DFT results

Crystal, Space group, System, Theory, Remark, Result
TaRh2, Pnma, "r2SCAN structure, axes b < a < c", r²SCAN, -, ballistic conductance per unit area across the (001) plane 0.377 ×10¹⁵ S/m²; ballistic conductance per unit area across the (100) plane 0.270 ×10¹⁵ S/m²; ballistic conductance per unit area across the (010) plane 0.311 ×10¹⁵ S/m²; ballistic conductance per unit area across the (110) plane 0.291 ×10¹⁵ S/m²; ballistic conductance per unit area across the (101) plane 0.301 ×10¹⁵ S/m²; ballistic conductance per unit area across the (011) plane 0.319 ×10¹⁵ S/m²
surface step CH₂CH* + O* → C₂H₂* + OH* on the (111) face of rhodium, -, -, harmonic transition-state theory on RPBE//rev-vdW-DF2, "a lower path, on which other bonds change too, may exist", "log10(k_f/s⁻¹) at 200 °C, per site at unit coverages 1.1; log10(k_f/s⁻¹) at 300 °C, per site at unit coverages 3.2; log10(k_f/s⁻¹) at 400 °C, per site at unit coverages 4.7; log10 of the backward rate constant in site⁻¹ s⁻¹ at 300 °C and unit coverages 2.5"
bare tungsten(110), -, "bis(tert-butylimido)bis(dimethylamido)molybdenum adsorbed on a full inhibitor layer of acetic acid (bound by AcOH → C2H3O2* + ½ H2; 7.4 per nm²), less one molecule per cell,, lateral cell area 1.48 nm², under 10 Pa of gas", transition-state theory on r2SCAN+rVV10, not checked against measurements; with estimated vibrations, "log10 of the equilibrium site occupancy (fraction of sites) by the intact molecule at 250 °C, neglecting reactions -10.8"
amorphous Si3N4 with 4.3 NH2 and 4.3 NH per nm², -, "reaction N-H* + Hf(NMe2)4 → N-Hf(NMe2)3* + HNMe2 (Hf(NMe2)4 = tetrakis(dimethylamido)hafnium) at a full inhibitor layer of acetylacetone (enol) (bound by Hacac + NH2* → C5H7O2* + NH3; 3.4 per nm²), 1.16 nm² cell, gas at 10 Pa", transition-state theory on r2SCAN+rVV10, "not checked against measurements; from a constrained structure, not a true saddle; its edge-sharing tetrahedra may be unusually reactive; one patch of a glass that a learned potential made; the final products' energy is unknown; the slab has a lower form; with estimated vibrations", "log10(net TOF / s⁻¹) at 150 °C, without competing reactions -64.4; log10(net TOF / s⁻¹) at 250 °C, without competing reactions -53.4; log10(net TOF / s⁻¹) at 350 °C, without competing reactions -45.9"
interstitial Al solute atom in organically modified silicate glass (SiCOH) with two methyl groups to every three Si, -, "ground-state site in each structural model, averaged over models", r²SCAN, not checked against measurements; the glass is a bond-switching model, ε(2+/1+) − E_v 0.36 eV; ε(1+/0) − E_v 4.49 eV
β-LiSn, I41/amd, r2SCAN structure, r2SCAN + Boltzmann transport with a constant mean free path, this method missed its lab check, n_H(295 K) from the magnitude of the mean Hall coefficient 1.27 ×10²² cm⁻³; Hall mobility per nanometre of carrier mean free path (T = 295 K) 2.48 cm2/V·s
oxygen vacancy in amorphous In–Ga–O (In:Ga = 1:1), -, "Δμ = 0 relative to ½O₂, E_F = CBM, sample 1 with 180 atoms", r²SCAN, a learned potential made the glass; not checked against measurements; corrected for the glass's own relaxation, "E_form (q = +2, most stable site) 1.56 eV"
an O vacancy with added H near the interface of amorphous Al2O3 on bixbyite In2O3(001), -, 5.2 Å into the amorphous Al2O3 from interface 1, r²SCAN, one site in one model; a nearby site is lower; a lower state of another sort isn't counted; a lower structure may be missing; the passivant doesn't stay bonded at the defect; includes a wider rearrangement of the stack; not checked against measurements, energy gain on capture of a free H atom (positive if bound) without change of the charge state +2 2.96 eV; energy gained by binding a free H atom with the Fermi level at the top of the valence band of bixbyite In₂O₃ 8.06 eV; binding energy with respect to free atomic hydrogen for a mid-gap Fermi level in bixbyite-type In₂O₃ (positive means favourable) 7.23 eV; binding energy relative to an isolated H atom with the Fermi level at the conduction band minimum of bixbyite In₂O₃ (positive = bound) 6.40 eV
amorphous In-Ga-Zn-O (In:Ga:Zn = 4:2:3), -, "In atom (neighbours O at 2.06, 2.13, 2.20, 2.26 and 2.33 Å; nearest metal Zn at 3.05 Å; 2.18 Å from the defect) with the most spin in its sphere at an O vacancy (charge +1; the missing O was bonded to 4 In; nearest metals In at 2.2 Å, In at 2.3 Å, In at 2.4 Å, In at 2.5 Å and In at 3.2 Å)", r²SCAN, a learned potential made the glass; it may ionize in a larger cell; this form is never the stable one in HSE06, s-like net spin within the atom's PAW radius 0.040 electrons; p-projected spin density integrated over the atomic PAW sphere 0.018 electrons; d contribution to the atomic spin moment inside the PAW sphere 0.005 electrons
w-Ga₀.₇₅Sc₀.₂₅N:Y with Y at 2.08% of cation sites, -, "zero pressure, one Ga₃₅Sc₁₂YN₄₈ SQS, single-domain state", PBEsol, not checked against measurements, C11 279 GPa; C12 134 GPa; C13 116 GPa; C33 245 GPa; C44 73 GPa
a shorted capacitor of polar (Pca21) Hf0.5Zr0.5O2 (001) between Mo(110) electrodes, -, "8 cation planes thick, ordered alloy, bcc Mo strained to fit the film, abrupt single-domain model, polarization counted from cubic fluorite, planes counted from the interface that the polarization points away from", r2SCAN+rVV10, not checked against measurements, DOS(E_F) of cation plane 1 0.097 per eV per cation; DOS(E_F) of cation plane 2 0.0058 per eV per cation; DOS(E_F) of cation plane 3 0.00031 per eV per cation; DOS(E_F) of cation plane 4 2.7e-05 per eV per cation; DOS(E_F) of cation plane 5 5.3e-05 per eV per cation; DOS(E_F) of cation plane 6 0.00068 per eV per cation
amorphous SiO₂ with a surface OH density of 4.1 nm⁻², -, "Si atom (bonded to 2 H, and to O of the surface) of intact adsorbed SiH2, at a coverage of 0.69/nm²", PBEsol ΔSCF on r2SCAN+rVV10 geometries, "not checked against measurements; one small patch, and a learned potential made the glass; the surface is metastable, as it has a lower form; at best metastable, as a reacted form is lower", Si 2p3/2 binding energy shift relative to Si bonded to 2 H in gas-phase SiH₂ -2.23 eV
the reaction cyclo[CH2CH2CH2CHCHCH]* → chd* + H* on Si-terminated Mo3Si(110), -, "chd: 1,3-cyclohexadiene", RPBE//rev-vdW-DF2, not checked against measurements, energy of reaction with all species adsorbed separately 0.67 eV
isolated Ca⁰–Fe⁰ atom pair, -, lowest of the calculated electronic states, scalar-relativistic r2SCAN, -, HOMO level at 0.5 Å separation -3.18 eV; HOMO level at 0.6 Å separation -3.96 eV; HOMO level at 0.7 Å separation -3.89 eV; HOMO level at 0.8 Å separation -4.51 eV; HOMO level at 0.9 Å separation -6.15 eV; HOMO level at 1 Å separation -5.31 eV
gas-phase dissociative electron attachment e⁻ + ZrCl3(StBu) → ZrCl3 + StBu⁻, -, -, r2SCAN-D4//ωB97X-D3(BJ), not checked against measurements, 0 K thermochemical threshold energy 1.66 eV
OH-terminated amorphous HfO₂ (6.7 OH nm⁻²), -, "HfI4 adsorbed, simulation cell cross-section 1.19 nm²", HSE06-D3(BJ)//r2SCAN+rVV10, not checked against measurements; one patch of a glass that a learned potential made, energy change on adsorption of the intact molecule (negative if bound) -3.43 eV